Calculated properties

Within r2SCAN meta-GGA, WN₂ (space group P6₄22) is found to have an average QTAIM charge of W of 2.63 e and an average QTAIM charge of N of -1.31 e.